Simulation summary

r2SCAN, from the Fermi surface run on Mo3Si5 (space group P4/mmm) finished: mean plasma frequency = 4.36 eV
r²SCAN run on Nb₃WIr₂Pt₆ (space group C2) finished: net magnetization = 0.00 μB per atom
r²SCAN run on Ta3AsS6 (space group P63) finished: mean atomic volume = 19.5 Å^3/atom
r²SCAN run on Pt2In3 (space group P3m1), neutral Pt vacancy finished: vacancy-induced change in total magnetic moment = 0.00 μ_B
rev-vdW-DF2 run on Y₂CICl (space group P3m1) finished: mean atomic volume = 24.2 Å^3/atom
r²SCAN run on Cs2Pd3Ir6Te12 (space group P-31m) finished: mean atomic volume = 27.2 Å^3/atom
r²SCAN run on ThFeGe2 (space group P21/m) finished: net magnetization = 0.00 μB per atom
r²SCAN run on Sr₃Hf₂Ta₂N₈ (space group C2/m) finished: enthalpy of formation = -1.45 eV/atom